DFT results

Calculations on Mn at the Σ7 (111) twist grain boundary in fcc Cu (0.86 solute atoms per nm²) with DFT (r2SCAN) (remark: this method missed its lab check) yield a ΔE_seg of the lowest-energy segregation site vs. the most stable bulk Cu site (negative = favourable) of -0.06 eV.

Calculations on Pca2_1 ZrO2:(Gd,Sc) with 3.12% Gd and 3.12% Sc on the cation sublattice and 1.56% charge-compensating V_O on the O sublattice (stress-free, one quasi-random Zr30GdScO63 cell) with hybrid DFT (HSE06) (remark: not checked against measurements) yield an average high-frequency dielectric constant ε∞ of 4.62.

With r2SCAN-D4//ωB97X-D3(BJ), we obtain for the gas-phase dissociative electron attachment e⁻ + Ru(allyl)Br(CO) → Ru(allyl)(CO) + Br⁻ (remark: not checked against measurements) an Eth (thermochemical, 0 K) of 0.34 eV.

With optB88-vdW//rev-vdW-DF2, we obtain for the reaction Ru(acac)2(CO)* → Ru(acac)2* + CO* on Ru(0001) (acac: acetylacetonate) (remark: the same calculation in rev-vdW-DF2 missed its lab check) an Ea from the adsorbed reactant of 0.37 eV.

With DFT (r2SCAN), we obtain for an additional H atom in a-Ni50Zr50 (in one cell, at the highest saddle of the easiest endless path, with nearby atoms Zr 1.93, Zr 1.96, Zr 1.97 Å away, without zero-point energy) (remark: this method missed its lab check on diffusion barriers; for H in metallic glasses such barriers are mostly above the measured ones; a learned potential made the glass) an activation energy for permeation per atom relative to H2 gas of -0.13 eV and an activation energy for diffusion Qd of 0.79 eV.

Calculations on B at a vacancy trap on the Ti sublattice of TiAl [P4/mmm] (B next to 4 Ti and 8 Al) with DFT (r2SCAN) (remark: not checked against measurements; run without spin, though r2SCAN would give the crystal moments) yield an Eb of interstitial B to the vacancy (no ZPE, Eb > 0 for attraction) of 0.23 eV.

With r2SCAN on r2SCAN+rVV10 geometries, we obtain for a surface Zr atom (bonded to 5 O, and to 2 F of the adsorbate; 0.7 Å below the adsorbate-free surface's top heavy atom; one of 2 alike) beside reacted F2 (split into 2 × F (on Zr)) on clean (-111) face of ZrO2 in the monoclinic phase (coverage 0.75 per nm²) (remark: other products may be lower) a ground-state QTAIM charge of Zr of 2.66 e and a final-state Bader charge of Zr, including the core-hole charge of 2.71 e.

With ωB97M-V/SMD//B3LYP-D4 with no outer waters, we obtain for aqueous [Ag(C3H2O4)(H2O)2]⁻ (roughly seesaw, singlet, ligand bound by 2 carboxyl O; ligand, in any protonation state: malonate) an E_HOMO of -9.254 eV, a lowest unoccupied MO energy (orbital may be spatially diffuse) of 0.484 eV, an implicit solvation energy of -359.9 kJ mol⁻¹ and a dipole moment about the center of mass of 17.24 D.